DFT results

formula & space group & case & functional & remark & result \\
\hline
amorphous In-Ga oxide (In:Ga = 1:5) & - & O atom (bonded to 1 In and 2 Ga; to 2 In and 1 Ga without the defect; 2.70 Å from the defect) at interstitial H (charge -1; as H on metal; nearest metals In at 1.8 Å, Ga at 2.5 Å, Ga at 2.7 Å, Ga at 2.9 Å and Ga at 3.0 Å) & r²SCAN & not checked against measurements; a learned potential made the glass; usually not the lowest form at this charge; without the cell's charged background, about 0.2 eV higher per unit of positive charge; with the core hole its sign may differ & initial-state O 1s binding-energy shift (relative to its element's mean in the defect-free film) -0.90 eV; initial-state O 1s binding-energy shift (relative to the same atom without the defect) -0.72 eV \\
wurtzite aluminum nitride & P6$_{3}$mc & Al-site vacancy paired with B on the Al site, charge -1, spin 1, about C1 symmetry, nucleus: Al with 4 N at 1.88 to 1.94 Å, 1.94 Å from the atom with the most spin & PBEsol on HSE06 geometries & the isotropic part lacks core polarization & isotropic ²⁷Al hyperfine coupling a -11.5 MHz; axial ²⁷Al hyperfine coupling b (A∥ = a + 2b) 0.30 MHz \\
bilayer of ZrSSe (S-Zr-Se from the bottom) on HfSe$_{2}$ in AbC AcB stacking & - & stacking notation starts at the bottom, capitals mark anions, common in-plane lattice imposed on the layers & rev-vdW-DF2 & not checked against measurements & valence band maximum relative to the vacuum above -5.656 eV; conduction band minimum relative to the vacuum above -5.379 eV \\
aqueous-phase reaction H$_{3}$PO$_{4}$ + Al(OH)$_{2}$(OAlCl$_{2}$(H$_{2}$O))(H$_{2}$O) -> P(O)(OH)$_{2}$(OAlCl$_{2}$(H$_{2}$O)) + Al(OH)$_{3}$(H$_{2}$O) & - & 1 molar in pure water, molecules treated as undissociated, explicit solvent omitted & r²SCAN-D4/SMD//B3LYP-D4 & checked against only a few measurements & Gibbs energy of reaction at 25 °C 11.0 kJ/mol \\
InGaZnO$_{4}$ (amorphous) & - & reaction Zn-O + HCl → Zn-Cl + H-O of one molecule with one Zn-O bond, at one 1.97 Å bond picked for a low product, with the attacked Zn bonded to 4 O, and the leaving O to 2 Zn and 2 In at angles of 84°, 113° and 166° to the bond & r²SCAN+rVV10 & a learned potential made the glass; other bonds change too; the molecule falls apart with no barrier; the attacked bond doesn't fully break & zero-point correction to the reaction energy (from the free gas and the empty glass) 0.17 eV \\
scission of surface-bound SiF$_{3}$N(CH$_{3}$)$_{2}$ into surface-bound N(CH$_{3}$)$_{2}$ and SiF$_{3}$ on the Co/Si termination of CoSi$_{2}$(110) & - & - & harmonic transition-state theory on rev-vdW-DF2 & this method missed its lab check on barriers; a lower path, on which other bonds change too, may exist & log10 of the forward rate constant in s⁻¹ (200 °C) 5.2; log10 of the forward rate constant in s⁻¹ (300 °C) 6.4; log10 of the forward rate constant in s⁻¹ (400 °C) 7.2; log10 of the backward rate constant in s⁻¹ (300 °C, per site at unit coverages) -1.1; log10 of the reaction probability per collision from the gas (300 °C) -6.9 \\
elementary step AlH(CH$_{3}$)Cl* → Al(CH$_{3}$)Cl* + H* at the Al/Ru-terminated (110) surface of RuAl & - & - & optB88-vdW//rev-vdW-DF2 & the same calculation in rev-vdW-DF2 missed its lab check & activation barrier from the adsorbed reactant 0.06 eV; energy of the transition state relative to the gas-phase reactant -2.77 eV \\
VCl$_{4}$ + SiH$_{2}$Cl$_{2}$ → V(SiHCl$_{2}$)Cl$_{3}$ + HCl silylation transition state in the gas phase & - & along the doublet reaction coordinate & ωB97X-D3(BJ) & spin-contaminated & magnitude of the imaginary frequency 650 cm-1; V-H distance (additional bond between the two reactants) 1.95 Å; V-H Mayer bond order (additional bond between the two reactants) 0.16; Cl-Si distance (additional bond between the two reactants) 2.93 Å; total Hirshfeld charge on the first reactant's atoms -0.10 e; net spin population on the first reactant's atoms 1.37 \\
Si$_{3}$N$_{4}$(10$\bar{1}$0) (β phase, clean surface + 0.8 adsorbed HBr per nm²) & - & 1.32 nm² supercell & r²SCAN+rVV10 & a rebuilt layer, which a real surface needn't reach; from a provisional projection & mean H-N ICOHP (added H bonded to 1 N) -8.62 eV; mean H-N bond order ICOBI (added H bonded to 1 N) 0.81 \\
the reaction Zr(MeCp)2* → Zr(MeCp)* + (MeCp)* on Al-terminated D023-ZrAl3(110) & - & - & RPBE//rev-vdW-DF2 & this method puts whole depositions too far uphill & reaction energy (each species adsorbed separately) -0.77 eV \\
the reaction SiH3Cl* → SiH2Cl* + H* on Ni/Si-terminated NiSi(111) precovered with 1.9 acac per nm² & - & 1.54 nm² cell, acac: acetylacetonate & rev-vdW-DF2 & this method missed its lab check on clean surfaces' barriers; getting through the layer probably has a higher barrier; the clean surface's cell may differ in width; the clean surface's value is doubtful; it binds differently on the clean surface & energy of the transition state less that on the clean surface, both relative to the gas -0.20 eV \\
reaction SiCH3* → CH3* + Si* on Si-terminated IrSi(011) (axes b < a < c) precovered with 12.7 Si per nm² & - & supercell area of 1.57 nm² & r²SCAN+rVV10//rev-vdW-DF2 & the same calculation in rev-vdW-DF2 missed its lab check on clean surfaces' barriers & energy of the transition state less that on the clean surface, both relative to the gas 0.95 eV \\
the reaction Hf(NH3)Br* → Hf(NH3)* + Br* on Hf/N-terminated HfN(100) & - & - & r²SCAN+rVV10//rev-vdW-DF2 & the same calculation in rev-vdW-DF2 missed its lab check; the top lies below the separated reactants or products & activation barrier from the adsorbed reactant 0.49 eV \\
4H-SiC & P63mc & F on C's site next to vanadium (V, which isn't a vacancy) on Si's site, in its lowest form at each charge & DD-r²SCAN & not checked against measurements & lowest principal value of the elastic dipole (positive if it expands the crystal) (charge 0) -1.3 eV; middle principal value of the elastic dipole (positive if it expands the crystal) (charge 0) 12.0 eV; highest principal value of the elastic dipole (positive if it expands the crystal) (charge 0) 30.2 eV \\
the reaction SiCl2F2* → SiClF2* + Cl* on Si-terminated ZrSi2(021) (axes c < a < b) & - & - & harmonic transition-state theory on RPBE//rev-vdW-DF2 & DFT didn't follow the whole path; the reactant is unbound in this method, so this means little & log10 of the forward rate constant in s⁻¹ (200 °C) 6.0; log10 of the forward rate constant in s⁻¹ (300 °C) 7.0; log10 of the forward rate constant in s⁻¹ (400 °C) 7.8 \\
unsupported 8-cation-layer (101) slab cleaved from ferroelectric o-Hf$_{0.5}$Zr$_{0.5}$O$_{2}$ (Pca21) & - & clean slab, biaxial strain of -3%, polar axis along c, alternating Hf/Zr layers & r²SCAN+rVV10 & this method missed its lab check; it may have no barrier to the lower form; only metastable & change from the bulk in the spacing between cation layers 7 and 8 (counted from the polarization's positive face) -7.6 % \\